At the DD-PBE0 on HSE06 geometries level, N on O's site next to interstitial Cu in monoclinic HfO2 (P21/c) (charge +1, spin 1/2, on the O site with 3 Hf at a mean 2.08 Å, about C1 symmetry, nucleus: Cu with 1 N at 1.90 Å, 3 O at 1.94 to 1.95 Å and 2 Hf at 2.52 to 2.54 Å, part of the defect and with the most spin) (remark: not checked against measurements) shows a copper-63 quadrupolar coupling constant of -14.7 MHz.